Calculated properties

Task: estimate the PBEsol on HSE06 geometries result for As on N's site next to Mn on Ga's site in wurtzite GaN [P63mc] (charge +1, spin 3/2, about Cs symmetry, nucleus: Ga with 4 N at 1.92 to 1.98 Å, 2.88 Å from the atom with the most spin).
Answer: ⁶⁹Ga nuclear quadrupole coupling eQV_zz/h 15.6 MHz and atomic spin population (Voronoi partitioning) 0.007 electrons